Compound & Symmetry & Theory & Bulk modulus [GPa] \\
\hline
CaPdAlSi & R3m, rhombohedral & PET-OMat-S (machine-learned potential) & 68 \\